Calculated properties

Q: What does hybrid DFT (HSE06) give for a neutral Ga antisite on the Zn site (Ga_Zn) (4-fold site) in GaZn3Pd4Ba2 (#115) (30-atom host supercell, chemical potentials taken from the elemental phases) (remark: doubtful: it includes the strain energy of another functional's geometry)?
A: The defect formation energy is -0.25 eV.

Q: What does N12 give for Al2NiCo2IrTi2 (#115)?
A: The spin polarisation near the Fermi level is 10.07 % and the largest spin moment on one atom is 0.747 μB.

Task: estimate the hybrid DFT (HSE06) result for a substitutional Te impurity at the Se site (Te_Se) (site 2 of 2) in CuY8Se7 (#139) (1 out of 14).
Answer: density of states within about 0.4 eV of the Fermi level 0.391 states/eV per atom

Q: What does rev-vdW-DF2 give for a (100) slab of SnInRh2 (#139) (6.5 Å thick) (remark: doubtful: it includes the strain energy of another functional's geometry)?
A: The surface energy is 1.16 J/m².

Q: What does DFT (r2SCAN) give for Sn2YLaSb2O12 (#157)?
A: The volume is 13.9 Å³ per atom.

Q: What does hybrid DFT (HSE06) give for a (100) slab of AlGaAu2Ba (#129) (4.6 Å thick)?
A: The work function is 3.26 eV.

Task: estimate the hybrid DFT (HSE06) result for a (100) slab of In3Ti (#139) (8.3 Å thick).
Answer: computed band gap 0.00 eV

Task: estimate the DFT (PBEsol) result for a substitutional Mn impurity at the Ni site (Mn_Ni) (site 3 of 3) in Ni3La2P4 (#115) (1 out of 12).
Answer: density of states within about 0.4 eV of the Fermi level 0.463 states/eV per atom, spin polarisation near the Fermi level -4.78 %, net spin moment of the cell 1.952 μB and largest spin moment on one atom 1.683 μB

Task: estimate the DFT (PBEsol) result for PdFeYSi2 (#119).
Answer: energy of formation -0.85 eV per atom

Task: estimate the hybrid DFT (HSE06) result for a substitutional Au impurity at the Al site (Au_Al) (site 1 of 2) in D022 Al3Ti (1 out of 27).
Answer: substitution energy 0.89 eV

Q: What does DFT (r2SCAN) give for the (100) surface of NbMo4 (I4/m) (3.5 Å film)?
A: The mean distance to the nearest neighbour is 2.437 Å, the distance between the film's outermost nuclei is 1.907 Å and the shortest distance between two atoms is 2.388 Å.

Q: What does DFT-LDA give for a (010) slab of RuNb3 (≈9-Å-thick layer, film plane {110} in the underlying cubic frame, outermost Nb exchanged for Ta)?
A: The density of states within about 0.2 eV of the Fermi level is 0.800 states/eV per atom.

Task: estimate the hybrid DFT (HSE06) result for a substitutional Ag impurity at the Ca site (Ag_Ca) in a sheet of MgCaSbI (1 out of 8) (remark: doubtful).
Answer: net spin moment of the cell 0.000 μB and largest spin moment on one atom 0.000 μB

Task: estimate the SevenNet-0 (machine-learned potential) result for Sr2GeO4 (#14).
Answer: energy of formation -2.56 eV per atom

Task: estimate the vdW-DF-cx result for the (110) surface of FeRh2In (Fm-3m) (8.7 Å film) (remark: doubtful: it includes the strain energy of another functional's geometry).
Answer: surface energy 1.90 J/m²

Task: estimate the mBEEF result for a (110) slab of CrB-type YGe (#63) (15.8 Å thick).
Answer: work function 2.39 eV

Q: What does r²SCAN+D3(BJ) give for a (010) slab of double perovskite NbAlCa2O6 (8.1 Å thick)?
A: The surface energy is 1.81 J/m².

Task: estimate the hybrid DFT (HSE06) result for CoNi4 (I4/m).
Answer: computed band gap 0.00 eV

Task: estimate the DFT (r2SCAN) result for a substitutional Tl impurity at the Ga site (Tl_Ga) in GaAu4La2Ge3 (#115) (1 out of 4).
Answer: lattice constant a 4.450 Å, lattice constant c 10.72 Å, mean distance from the doped site to its 4 nearest neighbours 2.797 Å and change in volume per atom 1.418 %

Task: estimate the r²SCAN0 result for a neutral Ge antisite on the C site (Ge_C) (site 1 of 2) in 4H-GeC (32-atom simulation cell).
Answer: computed widest gap near the Fermi level 2.641 eV and computed gap between filled and empty levels 2.641 eV

Task: estimate the MGGAC result for a (100) slab of AlGaFe (#107) (12.1 Å thick).
Answer: largest spin moment on one atom 3.003 μB

Task: estimate the DFT (PBEsol) result for MoRh3Al2 (P4/mmm).
Answer: density of states within about 0.2 eV of the Fermi level 0.385 states/eV per atom, shear modulus (Hill average) 135.0 GPa, Young's modulus (Hill average) 341.0 GPa, elastic constant C11 438.0 GPa, elastic constant C12 115.8 GPa and elastic constant C13 174.6 GPa

Task: estimate the DFT (r2SCAN) result for Al5Si (#157).
Answer: density of states within about 0.4 eV of the Fermi level 0.399 states/eV per atom

Q: What does hybrid DFT (HSE06) give for a (010) slab of Sn4Au2PdCo (#12) (10.3 Å thick)?
A: The work function is 4.55 eV.

Q: What does DFT (r2SCAN) give for a (110) slab of InMgLi2 (#225) (14.1 Å thick)?
A: The work function is 3.80 eV.

Task: estimate the MACE-MPA-0 (machine-learned potential) result for Co2LaSiN (#63).
Answer: volume 13.7 Å³ per atom

Q: What does DFT (PBEsol) give for Sn2NiPd (#164)?
A: The lowest optical phonon at the zone centre (negative if imaginary) is 135.2 cm⁻¹.

Task: estimate the r²SCAN+rVV10 result for a (001) slab of Sn6Fe4Mg (#121) (9.5 Å thick) (remark: doubtful: it includes the strain energy of another functional's geometry).
Answer: surface energy 0.86 J/m²

Task: estimate the DFT (r2SCAN) result for Nb2Ta5 (#139).
Answer: density of states within about 0.2 eV of the Fermi level 1.321 states/eV per atom

Q: What does DFT (r2SCAN) give for a (110) slab of Ni2FeMn (#47) (8.1 Å thick) (remark: not the ground state)?
A: The work function is 4.72 eV.

Task: estimate the HISS result for a neutral H monovacancy (V_H) (5-fold site) in hexagonal GdH3 (#165) (24-atom simulation cell).
Answer: density of states within about 0.4 eV of the Fermi level 0.037 states/eV per atom, net spin moment of the cell 43 μB and largest spin moment on one atom 6.946 μB

Task: estimate the DFT (PBEsol) result for a substitutional Bi impurity at the Sn site (Bi_Sn) in SnIn2AgAu2 (#115) (1 out of 4).
Answer: substitution energy 0.34 eV